DFT results

| Crystal | Symmetry | Case | Method | Remark | Ionization energy [eV] |
|---|---|---|---|---|---|
| BaHgAsF | P4/nmm | (100) slab, film 4.4 angstroms in thickness | HSE | - | 4.07 |
| AlZrTaO6 | P4_2nm | (100) slab, film 7.0 angstroms in thickness | r²SCAN+D3(BJ)-ATM | - | 7.84 |
| ordered Mg0.5Zn0.5O | Pmma | (100) slab, film 14.8 angstroms in thickness | GGA-PBEsol | - | 5.20 |
| CdAs2 (cadmium diarsenide) | P4_12_12 | (001) slab, film 15.4 angstroms in thickness | r²SCAN+D3(BJ) | - | 4.76 |
| Fr2SnI4 | - | (100) surface slab, ~12 Å thick, indexed on the ordered crystal's axes, outermost I replaced by Br | GGA-PBEsol | - | 4.74 |
| Cs2NiH4 | I4/mmm | (100) slab, film 15.2 angstroms in thickness | DFT-LDA | - | 3.25 |
| Mg2BN2Br | C2/c | (001) slab, film 12.2 angstroms in thickness | GGA-PBEsol | - | 5.97 |
| Al3PAs2 | Imm2 | (010) slab, film 17.9 angstroms in thickness | TPSS | - | 5.50 |
| BaMgO2 | P4/nmm | (100) slab, film 9.8 angstroms in thickness | PBEsol+D3 | - | 4.08 |
| CaAg2SiSe4 | I222 | (100) slab, film 7.0 angstroms in thickness | r²SCAN | - | 5.73 |
| CoAs2O6 | P-31m | (11-20) slab, film 9.6 angstroms in thickness | HSE | not the ground state | 8.41 |
| PbSnS2 | C2/m | (010) surface, 6.2 Å film | r²SCAN | - | 4.24 |
| Ca2NH (calcium nitride hydride) | R-3m | (11-20) slab, film 10.6 angstroms in thickness | GGA-PBEsol | - | 2.91 |
| Hf3ZrTiSe10 | - | two-dimensional (2D) nanosheet | HSE | - | 6.02 |
| BaZnP | C2/m | (110) slab, film 11.7 angstroms in thickness | HSEsol+SOC | doubtful: this k-mesh is coarse for a metal | 2.82 |
| K2Hg2AsSb | P3m1 | (11-20) slab, film 9.3 angstroms in thickness | r²SCAN+D4 | - | 4.03 |